Simulation summary

Cu₃PtNi₂ (P3m1, trigonal) was studied in EAM (force field), where its stiffness matrix element C44 equals 47.10 GPa, its Poisson's ratio (Voigt–Reuss–Hill average) equals 0.334, its longitudinal wave velocity of the polycrystalline aggregate equals 4.331 km/s, its polycrystalline transverse sound velocity equals 2.164 km/s and its Debye characteristic temperature from elastic data equals 316.9 K.
In₃BP₃Sb (Amm2, orthorhombic) was studied in hybrid DFT (HSE06) (remark: without LO-TO splitting), where its highest optical phonon frequency at Γ equals 600 cm⁻¹.
Within MACE-MPA-0 (machine-learned potential), HfNbBN (R3m, rhombohedral) (remark: without LO-TO splitting) is found to have a highest optical phonon frequency at Γ of 525 cm⁻¹.
Within hybrid DFT (HSE06), LiAs₃O₈ (C2/m, monoclinic) is found to have a calculated minimum vertical band gap of 3.466 eV.
Within DFT-PBEsol, ZnCdAt₄ (I-4, tetragonal) (periodic 1/1 multilayer) is found to have a mean electronic dielectric constant ε_∞ of 5.778, a long-wavelength refractive index n_∞ averaged over polarisation directions of 2.404 and a birefringence (n_e − n_o) of 0.037.
Pd₂CuAs (Fm-3m, cubic) was studied in DFT-PBEsol, where its mean atomic volume equals 14.0 A^3/atom.
Within DFT (r2SCAN), BeCd₂SeTe₂ (Imm2, orthorhombic) is found to have a mean electronic dielectric constant ε_∞ of 7.100 and a long-wavelength refractive index n_∞ averaged over polarisation directions of 2.664.
WMoRu₂ (Cmmm, orthorhombic) was studied in DFT-PBEsol, where its Poisson's ratio (Voigt–Reuss–Hill average) equals 0.314, its longitudinal wave velocity of the polycrystalline aggregate equals 5.983 km/s, its polycrystalline transverse sound velocity equals 3.116 km/s and its Debye characteristic temperature from elastic data equals 426.2 K.
Within DFT (LDA), Si2ClF5 (I4mm) (remark: doubtful: it relaxed to a cell whose proportions differ from the given one's by over 8%) is found to have an effective mass of electrons of 0.83 m_0.
Within DFT (r2SCAN), RbAgZnS₂ (C2/c, monoclinic) is found to have an ε_s of 13.3.
Within hybrid DFT (HSE06), PtCuGa₂ (I-4m2, tetragonal) is found to have a formation energy per atom of -0.44 eV per atom.
MgTe (R3m) (at 1 GPa) was studied in hybrid DFT (HSE06), where its calculated VBM–CBM gap equals 3.41 eV. In the lab, MgTe (phase not stated) at ambient pressure shows a band gap of 3.49 eV.
Within DFT (r2SCAN), La2TiNbGe2 (P-4m2) (-1% biaxial strain in the (001) plane) is found to have a calculated VBM–CBM gap of 0.00 eV.
AlYZn₄ (P6/mmm, hexagonal) was studied in hybrid DFT (HSE06), where its min. optical phonon freq. at Γ (imag. as negative) equals 58.61 cm⁻¹.
Within PBEsol on HSE06 bands+SOC, BaAgSb (P63/mmc) is found to have an isotropically averaged electron mobility μ_e at 300 K of 147.2 cm² V⁻¹ s⁻¹, a μ_n (⊥ c, T = 300 K) of 192.8 cm² V⁻¹ s⁻¹, an electron mobility (∥ c, 300 K) of 55.75 cm² V⁻¹ s⁻¹, an isotropically averaged hole mobility (T = 300 K) of 954.9 cm² V⁻¹ s⁻¹, a hole mobility perpendicular to the c axis at 300 K of 1294 cm² V⁻¹ s⁻¹ and a c-axis hole mobility at 300 K of 275.7 cm² V⁻¹ s⁻¹.
CrAu₃ (Pm-3m, cubic) was studied in DFT-PBEsol, where its magnetic moment per atom equals 1.12 μB/atom.